Simulation summary

GeSi2N4 (space group Pm, no. 6), V_N× (site 2 of 8), 28-atom simulation cell by DFT (PBEsol) (remark: doubtful: the moment doesn't fit the electron count, so bands are partly filled on this k-mesh) -> net spin moment of the cell 0.874 μB, largest spin moment on one atom 0.155 μB
Ag2LiCl2Br (space group P3m1, no. 156), V_Ag× (next to 3 Br and 3 Cl), 24-atom simulation cell by DFT (PBEsol) (remark: doubtful) -> net spin moment of the cell 0.185 μB, largest spin moment on one atom 0.016 μB
GaAl3N4 (space group P-43m, no. 215), V_Ga×, 32-atom simulation cell by DFT (LDA) -> net spin moment of the cell 3 μB, largest spin moment on one atom 0.666 μB
InGaPSb (space group P3m1, no. 156), V_Sb× (site 1 of 3), 36-atom simulation cell by DFT (PBE) (remark: doubtful) -> net spin moment of the cell 0.296 μB, largest spin moment on one atom 0.017 μB
HfTi2VO8 (space group Cmm2, no. 35), Vac_O× (site 4 of 4), 24-atom simulation cell by hybrid DFT (HSE06) -> net spin moment of the cell 4 μB, largest spin moment on one atom 1.450 μB
GaSc3O6 (space group R-3, no. 148), Pb_Sc (site 1 of 2), 1 of 12 replaced by r²SCAN+rVV10 -> net spin moment of the cell 1 μB, largest spin moment on one atom 0.169 μB
Mg4SeTe3 (space group P-4m2, no. 115), Cl_Se, 1 of 4 replaced by DFT (r2SCAN) (remark: doubtful) -> net spin moment of the cell 0.172 μB, largest spin moment on one atom 0.005 μB
Sc4YN5 (space group C2/m, no. 12), V_N× (next to 4 Sc and 2 Y), 50-atom simulation cell by DFT (r2SCAN) (remark: doubtful) -> net spin moment of the cell 0.000 μB, largest spin moment on one atom 0.000 μB
CdZnO2 (space group P3m1), neutral Cd vacancy, 36-atom cell by AM05 -> net spin moment of the cell 1.924 μB, largest spin moment on one atom 0.341 μB
CuPt-ordered GaAlAs2, V_As× (next to 3 Al and 1 Ga), 64-atom simulation cell by DFT (PBE) (remark: doubtful) -> net spin moment of the cell 0.500 μB, largest spin moment on one atom 0.051 μB
Sc6InAlN8 (space group Pmmm, no. 47), V_Sc× (site 1 of 3), 32-atom simulation cell by revPBE (remark: doubtful: the moment doesn't fit the electron count, so bands are partly filled on this k-mesh) -> net spin moment of the cell 1.649 μB, largest spin moment on one atom 0.280 μB
Ge3Si3N8 (space group P-6, no. 174), V_Si×, 28-atom simulation cell by RPBE (remark: doubtful: the moment doesn't fit the electron count, so bands are partly filled on this k-mesh) -> net spin moment of the cell 3.536 μB, largest spin moment on one atom 0.940 μB
InGaAl8As10 (space group P1, no. 1), V_As× (site 8 of 10), 40-atom simulation cell by hybrid DFT (HSE06) (remark: doubtful) -> net spin moment of the cell 0.000 μB, largest spin moment on one atom 0.000 μB
HfS2, neutral Hf vacancy in a sheet, 36-atom cell by RPBE (remark: doubtful: the moment doesn't fit the electron count, so bands are partly filled on this k-mesh) -> net spin moment of the cell 2.999 μB, largest spin moment on one atom 0.249 μB
In2GaAlO6 (space group P-6m2, no. 187), Pb_In, 1 of 8 replaced by hybrid DFT (HSE06) (remark: doubtful) -> net spin moment of the cell 0.500 μB, largest spin moment on one atom 0.167 μB
SrCa3F8 (space group Pm-3m), O substituting for F, 12.5% O by r²SCAN+rVV10 -> net spin moment of the cell 1 μB, largest spin moment on one atom 0.728 μB
InGa2AlO6 (space group R3, no. 146), Pb_In, 1 of 4 replaced by DFT (PBEsol) -> net spin moment of the cell 0.926 μB, largest spin moment on one atom 0.228 μB
K3TaNb2O9 (space group P4mm, no. 99), V_O× (site 3 of 6), 30-atom simulation cell by DFT (PBEsol) (remark: doubtful: the moment doesn't fit the electron count, so bands are partly filled on this k-mesh) -> net spin moment of the cell 0.865 μB, largest spin moment on one atom 0.126 μB
Al2B3N5 (space group R3m, no. 160), Ge_Al (site 2 of 2), 1 of 8 replaced by DFT (r2SCAN) (remark: doubtful: the moment doesn't fit the electron count, so bands are partly filled on this k-mesh) -> net spin moment of the cell 0.625 μB, largest spin moment on one atom 0.054 μB
chalcopyrite-type zinc tin phosphide, Bi_Sn, 1 of 8 replaced by DFT (r2SCAN) (remark: doubtful) -> net spin moment of the cell 0.110 μB, largest spin moment on one atom 0.012 μB
boron arsenide, V_As× in a sheet, 32-atom simulation cell by RPBE+D3 -> net spin moment of the cell 1 μB, largest spin moment on one atom 0.922 μB
ZrO2 (space group Ccce), N substituting for O, under -3.6% of biaxial strain in the (110) plane, 12.5% N by AM05 -> net spin moment of the cell 1 μB, largest spin moment on one atom 0.433 μB
Li6SbBi (space group R-3m, no. 166), Mg_Li (next to 1 Bi, 10 Li and 3 Sb), -0.5% biaxial strain in the (0001) plane (cubic {111}), 1 in 24 substituted by DFT (PBEsol) (remark: doubtful) -> net spin moment of the cell 0.233 μB, largest spin moment on one atom 0.004 μB
YSc2In2N5 (space group C2/m, no. 12), V_N× (next to 3 In, 1 Sc and 2 Y), 30-atom simulation cell by DFT (PBEsol) (remark: doubtful) -> net spin moment of the cell 0.349 μB, largest spin moment on one atom 0.016 μB
cadmium chromium selenide (space group I41/amd, no. 141), As_Se, 1 of 16 replaced by B3LYP -> net spin moment of the cell 23 μB, largest spin moment on one atom 3.071 μB
InAl5N6 (space group P3m1), O substituting for N (site 2 of 6), 16.7% O by DFT (LDA) (remark: doubtful) -> net spin moment of the cell 0.099 μB, largest spin moment on one atom 0.051 μB
SiO2 (space group I41/amd), Ag substituting for Si, 1 in 10 by mBJ -> net spin moment of the cell 1 μB, largest spin moment on one atom 0.390 μB
Sc3AlN4 (space group Cmmm), neutral Al vacancy, 32-atom cell by DFT (PBE) (remark: doubtful: the moment doesn't fit the electron count, so bands are partly filled on this k-mesh) -> net spin moment of the cell 0.769 μB, largest spin moment on one atom 0.134 μB
CsRbPdCl6 (space group F-43m, no. 216), V_Rb×, 36-atom simulation cell by DFT (r2SCAN) (remark: doubtful) -> net spin moment of the cell 0.998 μB
rock salt cesium chloride (space group Fm-3m, no. 225), Cl_i×, 32-atom simulation cell by DFT (LDA) -> net spin moment of the cell 1 μB, largest spin moment on one atom 0.418 μB
InAl3As4 (space group P-4m2, no. 115), Al_As× (next to 2 Al and 2 In), 32-atom simulation cell by DFT (LDA) (remark: doubtful) -> net spin moment of the cell 0.002 μB
C (space group R-3m), Ga substituting for C, under +0.5% of biaxial strain in the (111) plane, 1 in 32 by PBE0 (remark: doubtful) -> net spin moment of the cell 0.250 μB, largest spin moment on one atom 0.038 μB